GeSn2S3Se3 [R3]; r2SCAN+D3(BJ); lowest optical phonon at the zone centre (negative if imaginary): 67.04 cm⁻¹
molybdenum ruthenium rhodium silicide (Mo<sub>2</sub>RuRh<sub>3</sub>Si<sub>2</sub>) [I4mm, no. 107]; r2SCAN+SOC; volume: 13.5 Å³ per atom